Q: What does r2SCAN+rVV10 give for Ba₃P₃I₂ (Pnma, orthorhombic)?
A: The plasma frequency is 1.23 eV, the Fermi-surface rms average of vF is 3.44 ×10⁵ m/s, the ρ0 × λ is 114 ×10⁻¹⁶ Ω m², the minimum plasma energy ħω_p is 0.11 eV, the maximum plasma energy ħω_p is 2.03 eV and the resistivity scaling figure of merit ρλ for the best axis is 41.2 ×10⁻¹⁶ Ω m².

Task: estimate the r2SCAN result for Ga₂Cu₂MgSc (P3̄m1, trigonal).
Answer: single-crystal elastic constant C11 195 GPa, single-crystal elastic constant C12 59.9 GPa, single-crystal elastic constant C13 37.0 GPa, single-crystal elastic constant C33 123 GPa, single-crystal elastic constant C44 36.6 GPa and single-crystal elastic constant C14 -1.9 GPa

Q: What does r2SCAN give for Ag₅MgCa₁₂ (Immm, orthorhombic)?
A: The volume per atom is 32.2 Å³/atom.

Q: What does r2SCAN+rVV10 shifted to the HSE06 gap give for Bi₅AgSe₈ (F4̄3m, cubic)?
A: The RI (long-wavelength limit) is 3.45, the clamped-ion dielectric permittivity ε(∞) is 11.9, the real refractive index (589 nm) is 4.23, the direct absorption onset at α = 1 μm⁻¹ is 1.80 eV, the computed blueshift of the absorption onset from the bandgap is 0.19 eV and the direct absorption onset at α = 10 μm⁻¹ is 1.95 eV.

Task: estimate the r2SCAN result for γ-brass Zn₁₁Rh₂.
Answer: imaginary part of the dielectric constant due to interband transitions at 3 eV 19 and imaginary part of the dielectric constant due to interband transitions at 5 eV 9.0

Q: What does r2SCAN give for Ba3Zn2Si4 (C2/m)?
A: The single-crystal elastic constant C44 is 45.8 GPa, the single-crystal elastic constant C55 is 41.8 GPa, the single-crystal elastic constant C66 is 43.3 GPa, the single-crystal elastic constant C15 is -2.5 GPa, the single-crystal elastic constant C25 is 0.7 GPa and the single-crystal elastic constant C35 is -8.4 GPa.

Q: What does r2SCAN give for SnZn₂Au₄Ca (R3̄m, rhombohedral)?
A: The modulus of the zinc nuclear quadrupole coupling e²Qq/h is 21.4 MHz, the highest pure quadrupole resonance frequency of zinc is 6.43 MHz, the Vzz(Sn) is 2.81 ×10²¹ V/m² and the EFG asymmetry parameter η at the Sn site is 0.00.

Q: What does r2SCAN+rVV10 give for ordered K₁.₅Na₀.₅NpSe₃ (C2/m, monoclinic)?
A: The m*h,b is 6.3 m0, the hole effective mass mh* at 13° from the (100) normal is 7.5 m0 and the mh at 13° to [001] is 15 m0.